DFT results

Crystal	System	Method	Intrinsic atomic orbital charge on the central Sn [e]	Intrinsic atomic orbital charge on the leaving O [e]
second TS in the aqueous Sn-O bond-breaking reaction between HF and the SnF3-OSn(OH)3 cluster model of SnO2	3 further explicit waters, etchant at 1 mol/L, a path on which the metal first binds the new group; at this point: Sn-O breaks	ωB97M-V/SMD//B3LYP-D4	2.17	-0.93